r²SCAN+rVV10 run on a free-standing (111) film of 2 cation layers cut from polar orthorhombic (Pca21) ZrO2, polar axis c, with 4 H2O taken up on each face per 46 Å² cell (remark: not checked against measurements) finished: cation layer 1 effective coordination number (layers numbered from the +P face) = 6.4, cation layer 2 effective coordination number (layers numbered from the +P face) = 6.4
r²SCAN+rVV10 run on a free-standing (100) film of 6 cation layers cut from antipolar orthorhombic (Pbca) HfO2, indexed on a 10.0 × 5.2 × 5.0 Å cell, with 1 × (O replaced by NH) on each face per 26 Å² cell (remark: not checked against measurements) finished: mean effective coordination number CN_eff for cation plane 1 from the top surface and its counterpart from the bottom surface = 5.1, mean effective coordination number CN_eff for cation plane 2 from the top surface and its counterpart from the bottom surface = 6.1, mean effective coordination number CN_eff for cation plane 3 from the top surface and its counterpart from the bottom surface = 6.9
r²SCAN+rVV10 run on Pca2_1 Hf0.5Zr0.5O2 (001) slab in vacuum (4 cation layers), c-axis polarization, alternating hafnium and zirconium planes, uptake of 2 H2O per face, negative face gaining 1 H⁺ from the positive face, both per 26 Å² cell (remark: not checked against measurements) finished: cation layer 1 effective coordination number (layers numbered from the +P face) = 6.7, cation layer 2 effective coordination number (layers numbered from the +P face) = 6.8, cation layer 3 effective coordination number (layers numbered from the +P face) = 6.7, cation layer 4 effective coordination number (layers numbered from the +P face) = 6.8